Formula & Symmetry & Method & ΔE_f [eV/atom] \\
\hline
Ca1 H1 Mn1 N1 & P4/nmm, no. 129 & r²SCAN+rVV10 & -0.70 \\
Ta3VMo2Os2 intermetallic & R3m, no. 160 & r²SCAN & -0.40 \\
Cl1 F5 Mo2 & I4_1md, no. 109 & r²SCAN+U & -2.51 \\
rhodium aluminum carbide Rh3AlC & Pm-3m, no. 221 & r²SCAN & -0.28 \\
H1 Mn2 Na1 O2 & Imm2, no. 44 & r²SCAN & -1.35 \\
Li2 N5 O5 V8 & P-6m2, no. 187 & r²SCAN & -1.91 \\
Cl1 F2 Sc1 & P4/mmm, no. 123 & r²SCAN & -3.62 \\
Mn2ZnAl intermetallic & Fm-3m, no. 225 & r²SCAN & -0.17 \\